formula, space group, system, theory, harmonic average of the effective mass of holes over crystal directions [m0]
InScN2, P-4m2, at the lattice parameters of InGaN2, MS2, 0.971